First-principles data

PBEsol run on Li6VPO8 in No. 6 finished: average distance from V to its 4 nearest neighbors = 1.716 Å, average distance from P to its 4 nearest neighbors = 1.556 Å